DFT results

crystal & symmetry & system & functional & remark & result \\
\hline
CsCl-type KH & - & biaxial ε$_∥$ = +1.2%, (001) plane & PBEsol & - & calculated E$_{gap}$ 1.99 eV \\
Be2F3I & Cm & - & PET-MAD-S 1.6+D3(BJ) (machine-learned potential) & - & formation energy from the elements -2.69 eV/atom \\
BaLaS$_2$F & P4/nmm, #129 & biaxial ε$_∥$ = -0.5%, (100) plane & r²SCAN & - & average volume per atom 26.0 A^3/atom \\
Mn$_4$HgSeTe$_4$ & I$\bar{4}$, #82 & - & PBEsol & not the ground state & magnetic moment 1.96 μ_B/atom \\
LaAgSb & P6$_3$/mmc, #194 & - & r²SCAN & - & mass density 7.588 g/cm3; mean NN distance 2.965 angstrom; a 4.728 angstrom; c lattice constant 8.330 angstrom; mean distance d$_{avg}$ of the 3 nearest atoms from the Ag site 2.730 angstrom \\
Ta$_2$MoAlN$_2$ & P4/nmm, #129 & - & PBEsol & - & average volume per atom 12.1 A^3/atom \\
La$_2$NiSn & R3m, #160 & - & r²SCAN & - & average volume per atom 25.4 A^3/atom \\
TaCr$_2$ & Fd$\bar{3}$m, #227 & - & LDA & - & calculated E$_{gap}$ 0.00 eV \\
TaTiMn$_4$ & F$\bar{4}$3m, #216 & - & mBEEF & doubtful & average volume per atom 13.0 A^3/atom \\
ScCo$_2$ZnGe$_2$ & P$\bar{3}$m1, #164 & - & PBEsol & without LO-TO splitting & maximum zone-center phonon frequency (no LO-TO splitting) 280 cm-1 \\
FrInO$_2$ & I$\bar{4}$2d, #122 & [100] axis strained uniaxially by -1% & PET-MAD-S 1.6 (machine-learned potential) & - & energy relative to the unstrained structure 0.326 meV atom⁻¹; uniaxial stress σ (positive in tension) -0.509 GPa \\
Cs$_2$Na$_2$Mg$_4$SbAs$_3$ & I4mm, #107 & - & WC & - & calculated E$_{gap}$ 0.93 eV \\